{"compound": "SrSc2TiO6", "space_group": "R32", "method": "GGA-PBEsol", "remark": "without LO-TO splitting", "top optical phonon [cm-1]": 747}